{"compound": "InGaSe₂", "space_group": "P3m1, trigonal", "system": "nanosheet, 4 layers", "method": "PBE+D3(BJ)", "mean NN distance [Å]": 2.571, "vertical distance between the top and bottom atoms [Å]": 29.50, "mean layer spacing [Å]": 8.129}
{"compound": "MgZn2O3", "space_group": "Cmc21", "method": "DFT-LDA", "V/N [Å³ per atom]": 11.6}